Calculated properties

formula, symmetry, case, functional, remark, DOS within ~0.4 eV of EF [states/eV per atom]
rhombohedral Sc2SeS, No. 160, -, LDA, "doubtful: the average over energy may be far from the value at the Fermi level itself, and can even change the other way", 0.371
Ti2Co, I4/mcm, "neutral Ti vacancy, 24-atom cell", LDA, -, 1.319